Computed values

| Compound | Space group | Method | Remark | mh* (harmonic average over directions) [m0] |
|---|---|---|---|---|
| CSe2 | P42/mnm | optPBE-vdW | doubtful | 1.925 |
| PbIn2SnO6 | R-3 | r²SCAN | doubtful | 1.403 |
| C4Cl6 | C2/m | r²SCAN+D3(BJ) | - | 2.171 |
| CO2 | Cmce | r²SCAN+rVV10 | - | 2.678 |